Crystal & Symmetry & System & Theory & Remark & Result \\
\hline
wurtz-kesterite ZnAg$_{2}$SiS$_{4}$ & - & O substituting for S (site 2 of 4), 1/16 substitution & PBEsol+D3(BJ) & doubtful: it includes the strain energy of another functional's geometry & substitution energy -1.31 eV \\
ZnCd$_{4}$S$_{5}$ & - & thin (010)-oriented layer, film thickness ~10 Å, {110}-oriented with respect to the parent cubic axes, Se in place of the outermost S & DFT-r2SCAN & - & E$_{vac}$ − E$_{VBM}$ 5.84 eV \\
V3CrRu4 & Im-3m & - & DFT (LDA) & doubtful: it includes the strain energy of another functional's geometry & E$_{f}$ -0.08 eV/atom \\
Ba2LaNbO6 & C2/m & Pb substituting for Nb, 1 in 4 & DFT (LDA) & doubtful: it includes the strain energy of another functional's geometry & substitution energy 8.65 eV \\